Simulation summary

Within CCSD(T)//ωB97X-D3(BJ), YCl3(PH3) → YCl3 + PH3 (gas phase) (remark: not checked against measurements) is found to have a D_0 of 0.86 eV. the unimolecular decomposition of CF3OH(g) to CF3O(g) and H(g) (parent molecule: trifluoromethanol) was studied in B2GP-PLYP-D3(BJ)//ωB97X-D3(BJ) (remark: not checked against measurements), where its D_0 equals 4.96 eV. Within PBE0-D3(BJ)//ωB97X-D3(BJ), the gas-phase dissociation FeCp(SiH3)(CO)2 → Fe(SiH3)(CO)2 + Cp (remark: not checked against measurements; the double hybrid and the other functionals disagree; a ground state's spin is unsure) is found to have a D_0 of 4.11 eV. the unimolecular decomposition of InH(NH2)(g) to In(NH2)(g) and H(g) was studied in r2SCAN-D4//ωB97X-D3(BJ) (remark: not checked against measurements), where its D_0 equals 1.18 eV. the gas-phase dissociation CH2SiH3 → SiH3 + CH2 (parent molecule: silylmethyl radical) was studied in CCSD(T)//ωB97X-D3(BJ) (remark: not checked against measurements), where its D_0 equals 4.13 eV. the gas-phase dissociation ScH → Sc + H was studied in B2GP-PLYP-D3(BJ)//ωB97X-D3(BJ) (remark: not checked against measurements; a ground state's spin is unsure), where its D_0 equals 2.12 eV. Within PBE0-D3(BJ)//ωB97X-D3(BJ), the gas-phase dissociation In(NMe3) → In + NMe3 (remark: not checked against measurements) is found to have a D_0 of 0.41 eV. Within PBE0-D3(BJ)//ωB97X-D3(BJ), the gas-phase dissociation Rh(hfac)(C2H4) → Rh(hfac) + C2H4 (hfac: hexafluoroacetylacetonato) (remark: not checked against measurements; a ground state's spin is unsure) is found to have a D_0 of 1.85 eV.